Computed values

harmonic transition-state theory on rev-vdW-DF2 gives the reaction SiHBr* → SiH* + Br* on Mo/Si-terminated tetragonal MoSi2(110) (remark: this method missed its lab check on barriers) a log10 k_fwd (s⁻¹) at 200 °C of 11.0, a log10 k_fwd (s⁻¹) at 300 °C of 11.4, a log10 k_fwd (s⁻¹) at 400 °C of 11.6 and a log10(k_rev/s⁻¹) at 300 °C, per site at unit coverages of 7.1.
harmonic transition-state theory on RPBE//rev-vdW-DF2 predicts that the reaction RhCp(CO)* → Rh(Cp)* + CO* on Al/Rh-terminated RhAl(110) has a log10 k_fwd (s⁻¹) at 200 °C of 7.7, a log10 k_fwd (s⁻¹) at 300 °C of 8.6, a log10 k_fwd (s⁻¹) at 400 °C of 9.3 and a log10(k_rev/s⁻¹) at 300 °C, per site at unit coverages of 5.9.